Simulation summary

At the r²SCAN+rVV10 with HSE06 band edges level, interstitial In in In7AlAs8 [F-43m] (remark: further charges may be stable) shows a unpaired electrons (charge +3) of 0.00, a unpaired electrons (charge +2) of 1 and a unpaired electrons (charge +1) of 0.00.
According to r²SCAN+rVV10, monoclinic Ba₆GeP₂ [C2/m] has a net magnetic moment of 0.00 μB/atom.
At the r²SCAN with spin–orbit coupling level, hexagonal Al₂MnY₆ [P6̄2m] shows a magnetic anisotropy constant of 0.011 MJ/m³ and a magnetic anisotropy energy of 0.017 meV per magnetic atom.
At the r²SCAN with HSE06 band edges level, Oᵢ in monoclinic MgSO₄·H₂O [C2/c] shows a transition level above valence band (+2/+1) of 0.90 eV.
According to r²SCAN with spin–orbit coupling, Tl3PbMn2Cl9 [P-3m1] has an orbital moments (spins along c, Mn) of 0.006 μB and an orbital moments (spins along a, Mn) of 0.006 μB.
According to GW (G₀W₀@r²SCAN), monoclinic BiAgO₂ [P2₁/m] has a computed least direct gap of 3.06 eV, a computed band gap with spin-orbit coupling of 2.34 eV and a computed least direct gap with spin-orbit coupling of 2.98 eV.
According to DFT (r2SCAN), Ba3Y2OsO9 [P-3m1] has a field gradient Vzz (Os) of -2.03 ×10²¹ V/m², a field gradient's asymmetry (Os) of 0.00, a quadrupole coupling size (Os) of 42.2 MHz and a highest NQR line (Os) of 21.1 MHz.
At the r²SCAN+rVV10 shifted to the HSE06 gap level, monoclinic CuClF₄ [P2/c] shows a refractive index at 589 nm of 0.85.
At the DFT (r2SCAN) level, monoclinic PuCdNa₂S₄ [P2/m] shows a computed band gap with spin-orbit coupling of 0.84 eV.
At the r²SCAN+rVV10 level, orthorhombic Au₂CsAsS₄ [I222] shows a field gradient Vzz (Au) of -48.7 ×10²¹ V/m² and a field gradient's asymmetry (Au) of 0.25.
According to r²SCAN with HSE06 band edges, W_Nb in cubic NbTmBa₂O₆ [Fm3̄m] (in the growth environment that most promotes this defect) (remark: further charges may be stable) has a formation energy with Fermi level in mid gap of -1.36 eV.
At the r²SCAN+rVV10 level, monoclinic K₅OBr₂ [P2₁/m] shows a volume of 40.0 Å³/atom.
At the r²SCAN+rVV10 level, RuAuSb6 [C2/m] shows a field gradient Vzz (Au) of -1.28 ×10²¹ V/m² and a field gradient's asymmetry (Au) of 0.60.
At the DFT (r2SCAN) level, the 197Au Mössbauer resonance in rhombohedral AuAgPtPd [R3m] shows a quadrupole splitting (Au) of 0.64 mm/s, a field gradient Vzz (Au) of 6.07 ×10²¹ V/m² and a field gradient's asymmetry (Au) of 0.00.
According to DFT (r2SCAN), the 193Ir Mössbauer resonance in monoclinic IrRuBiBa₃O₉ [Cc] has a quadrupole splitting (Ir) of 6.13 mm/s and a field gradient Vzz (Ir) of 39.4 ×10²¹ V/m².
According to DFT (r2SCAN), orthorhombic InPt₃Rh [Cmcm] has a field gradient Vzz (Rh) of -1.47 ×10²¹ V/m².
According to r²SCAN with spin–orbit coupling, tetragonal CuMnHf₂ [P4/mmm] has a magnetic anisotropy constant of 11.9 MJ/m³, a magnetic anisotropy energy of 5.2 meV per magnetic atom, a magnetic anisotropy field of 90 T, a magnetic hardness parameter of 11.56 and a bound on the energy product of 22 kJ/m³.
According to r²SCAN+rVV10, P4/nmm SrTiN2(001) on F-43m AlSb(100) has a work of separation of 1.23 J/m² and a shortest distance across of 1.85 Å.
At the r²SCAN with spin–orbit coupling level, tetragonal Rh₂CoLaB [P4/mmm] shows a magnetic anisotropy constant of -0.069 MJ/m³ and a magnetic anisotropy energy of -0.032 meV per magnetic atom.
At the r²SCAN with HSE06 band edges level, W_Nb in rhombohedral Nb₄SnBa₆O₁₈ [R3̄m] (on the 6c site with fractional coordinates (0, 0, 0.45)) (remark: further charges may be stable) shows a transition level below conduction band (+1/0) of 0.74 eV.
According to r²SCAN with spin–orbit coupling, monoclinic GaNi₄Mn [C2/m] has an orbital moments (spins along b, Mn) of 0.017 μB and an orbital moments (spins along [1 0 0.58], Mn) of 0.016 μB.
According to r²SCAN with HSE06 band edges, Nᵢ in monoclinic Ga₇BN₈ [Cm] (remark: further charges may be stable) has a transition level below conduction band (-1/-3) of 0.18 eV.
At the r²SCAN with HSE06 band edges level, Cl on O's site in Ba2ScO3F [I4mm] (site 2a at 0 0 0.48, in the growth that favours it most) (remark: further charges may be stable) shows a formation energy with Fermi level at valence band top (charge +1) of -2.50 eV and a formation energy with Fermi level at valence band top (charge 0) of 2.25 eV.
At the HSE06 with spin–orbit coupling level, electron transport in orthorhombic ReP₃ [Pnma] shows a Seebeck coefficient at 300 K (doping 1e+18 per cm³) of -424 μV/K, a Seebeck coefficient at 300 K (doping 1e+19 per cm³) of -234 μV/K, a Seebeck coefficient at 300 K (doping 1e+20 per cm³) of -106 μV/K and a Seebeck coefficient at 300 K (doping 1e+21 per cm³) of -67 μV/K.